Computed values

| Compound | Space group | Method | Result |
|---|---|---|---|
| V₃Si₂O₈ | Pc | r2SCAN+U | minimum Si–O interatomic distance 1.62 Å; minimum V–O interatomic distance 1.96 Å |
| ThSiS | I4/mmm | r2SCAN | shortest Si–Si bond length 2.76 Å; minimum Th–S interatomic distance 2.90 Å |
| ordered Cd₀.₇₅Zn₀.₂₅O | Pmn2₁ | r2SCAN | minimum Zn–O interatomic distance 1.97 Å; minimum Cd–O interatomic distance 2.18 Å |
| Ba₂La₂O₅ | Pnma | r2SCAN | minimum La–O interatomic distance 2.25 Å; minimum Ba–O interatomic distance 2.64 Å |